DFT results

1. Co₂GaY (space group R3̄m, No. 166): r²SCAN absorption of a small sphere in water (400 to 700 nm) 23 μm²/μm³, absorption of a small sphere in water (700 to 1350 nm) 6.7 μm²/μm³
2. ordered LiMg₀.₅Hg₀.₅I₃ (space group R3, No. 146): r2SCAN+rVV10 formation energy -0.98 eV per atom
3. Au₅Ga (space group P2₁/m, No. 11): r²SCAN nearest neighbours (Au–Ga) 2.61 Å
4. MnF₃·3H₂O (space group P2₁/c, No. 14): r2SCAN+U+rVV10 other spins edge below the valence band top 1.71 eV, other spins edge above the conduction band bottom 1.90 eV